DFT results

α-cristobalite SiO2(101) with 4.9 single silanols per nm², band of the bend of OH bonded to Si (mixed with the Si-O stretch of OH bonded to Si; motion of the slab's own bonds; the 2nd highest in wavenumber of 3 such; one mode per cell) at the reacting site after the step Hf-O-H* + ZnEt2 → Hf-O-ZnEt* + C2H6 (earlier: HfCl4 binds at O-H and loses Cl as HCl, then H2O replaces the grafted group's Cl with OH, releasing HCl (three times)), 1.6 nm² cell / r2SCAN+rVV10 (remark: not checked against measurements; the product may have lower forms) / infrared intensity (per cell, field normal to the surface) 0.0 km/mol
InGaZnO₄ (amorphous, surface OH: 6.9 nm⁻²), band of the symmetric C-H stretch of CH3 bonded to Si (the lower in wavenumber of 2 such; one mode per cell) at the reacting site after the step O-H* + O-SiMe2(NMe2)* → (O)2SiMe2* + HNMe2 (earlier: SiMe2(NMe2)2 binds at O-H and loses NMe2 as HNMe2), 1.2 nm² supercell / PBEsol (remark: not checked against measurements; one small patch, and a learned potential made the glass; the product may have lower forms) / infrared intensity (per cell, field normal to the surface) 1.0 km/mol